DFT results

The recoil ejection of HfF from the surface of m-HfO<sub>2</sub>(-111) fluorinated to 18.3 F atoms/nm² (HfF (bridging ligands included) given a 22.25 eV kick normal to and out of the surface, 4 Hf-O, 3 Hf-F and 1 F-Hf bonds to the surface, Hf lying 2.72 Å below the top atom, 1.31 nm² lateral cell, 0 K, one MD run, desorbing fragment = kicked atoms with retained ligands, minus any that broke loose) was studied in r2SCAN molecular dynamics (remark: may be off, as the trajectory didn't conserve energy well), where its restoring force on the departing fragment at 96.21 fs equals 7.36 eV/Å, its restoring force on the departing fragment at 115.67 fs equals 3.30 eV/Å, its restoring force on the departing fragment at 138.61 fs equals 3.47 eV/Å, its restoring force on the departing fragment at 165.76 fs equals -0.50 eV/Å, its restoring force on the departing fragment at 195.29 fs equals -2.62 eV/Å and its restoring force on the departing fragment at 220.39 fs equals 3.23 eV/Å.